{"formula": "cesium lead tin bromide Cs₂PbSnBr₆", "sg": "P4/m", "case": "on the lattice of Cs2PbSnI6", "xc": "DFT (PBEsol)", "average distance from each atom to its closest neighbor [Å]": 3.274, "average nearest-neighbor distance at the 2-coordinate Br site [Å]": 3.085}